rev-vdW-DF2 gives cyclo[SiSiSi] adsorbed on Mo(321) (remark: this method missed its lab check; an adsorbate's atoms are at most weakly bonded to each other) a formation energy with SiH4(g) and H2(g) as reference states of -3.62 eV.